crystal, space group, system, measured, functional, remark, result
zinc-blende SiGe, F-43m, "(110) surface, 9.8 Å film, hydrogen-capped", -, vdW-DF-cx, -, surface energy relative to the bulk and H2 molecules 0.306 J/m²
aluminum gallium arsenide (AlGa5As6), Cm, "(010) facet, d_slab = 12.2 Å", -, PET-OMat-S (machine-learned potential), -, surface energy 0.55 J/m2
ordered In0.5Al0.5P0.5Sb0.5, P3m1, -, -, PET-OMAD-S (machine-learned potential), -, volume 26.8 Å³/atom
BiSbSe2Te, R3m, "sheet, 1 layer", "bulk BiSbSe2Te (phase not stated): band gap = 0.3 eV (single crystal, approximate, bulk gap of topological insulator)", PBE+D3(BJ), -, calculated band gap 0.91 eV
GeSi2N4, P2_1/m, "neutral missing N atom (VN) (site 2 of 4), 28-atom supercell, elemental reference states", -, PBE+D3, doubtful: it includes the strain energy of another functional's geometry, defect formation energy 4.27 eV
cobalt nickel silicide (CoNiSi2), P2_1, "(100) facet, d_slab = 4.4 Å", -, PBEsol, -, mean distance to the nearest neighbour 2.265 Å; distance between the film's outermost nuclei 2.807 Å; shortest distance between two atoms 2.246 Å
indium aluminum antimonide (InAl2Sb3), P3m1, "(11-20) facet, d_slab = 9.0 Å", -, SCAN, -, electron affinity 4.00 eV
alpha-cesium chloride (110), Pm-3m, d_slab = 23.0 Å, -, PBE+D3(BJ), doubtful: it includes the strain energy of another functional's geometry, surface energy 0.25 J/m2
Fe5Ni, Cmmm, "(010) surface, 7.8 Å film", -, PBEsol, -, net moment 2.17 μB/atom
GeSi2, P3m1, "(11-20) surface, 5.9 Å film, hydrogen-capped", -, PBEsol, -, ionization energy 4.73 eV
MgAl2 intermetallic, Fd-3m, "neutral missing Mg atom (VMg), 48-atom cell, Mg-rich growth conditions", -, SCAN, doubtful: it includes the strain energy of another functional's geometry, defect formation energy 1.40 eV
CdPb intermetallic, P-6m2, "(11-20) facet, d_slab = 8.5 Å", -, PW91, -, work function 3.42 eV
GeSi3, R3m, "(11-20) surface, 7.8 Å film, hydrogen-capped", -, PBE, doubtful: it includes the strain energy of another functional's geometry, surface energy relative to the bulk and H2 molecules 0.083 J/m²
ReMo2S5Se, -, isolated sheet, -, PBEsol, -, lattice constant a 3.141 Å; lattice constant b 16.65 Å; mean distance to the nearest neighbour 2.382 Å; height between the outermost atoms 3.235 Å; mean distance from Mo to its 6 nearest neighbours 2.407 Å
indium gallium phosphide (In2Ga5P7), Imm2, "neutral missing In atom (VIn), 28-atom supercell, elemental reference states", -, r²SCAN+D3(BJ)-ATM, doubtful: it includes the strain energy of another functional's geometry, defect formation energy 4.51 eV
potassium tetrafluoronickelate(II), I4/mmm, "Cr dopant on a Ni site (CrNi), site fraction 1/4", -, r2SCAN, -, net spin moment of the cell 1.915 μB; largest spin moment on one atom 3.237 μB
SrCa5, C2/m, "(100) surface, 9.7 Å film", -, PBE, -, density of states within about 0.2 eV of the Fermi level 1.439 states/eV per atom
ordered Cd0.5Zn0.5Se0.25Te0.75 (11-20), R3m, d_slab = 11.1 Å, -, PBE, -, electron affinity 4.04 eV
ordered BaZr0.5Ti0.5O3, Fm-3m, "neutral missing Ti atom (VTi), 40-site supercell", -, PBE, "doubtful: the moment doesn't fit the electron count, so bands are partly filled on this k-mesh", net spin moment of the cell 3.333 μB; largest spin moment on one atom 0.423 μB
alpha-cadmium sulfate (100), Pmn2_1, d_slab = 6.6 Å, -, HSE06@PBE, -, calculated smallest direct gap 4.989 eV
ordered W0.5Mo0.5Al5, P312, "neutral missing Al atom (VAl) (site 4 of 5), 36-atom supercell, elemental reference states", -, PBEsol, -, defect formation energy 2.04 eV
TlF-I, P4/nmm, "sheet, 4 layers", -, rev-vdW-DF2, -, calculated smallest direct gap 3.010 eV
chromium telluride (Cr3Te), Fm-3m, "(110) facet, d_slab = 8.3 Å", -, LDA, -, net moment 0.15 μB/atom
α-Al2O3, R-3c, -, -, PBE, -, highest zone-centre vibration of the computed cell 719.5 cm⁻¹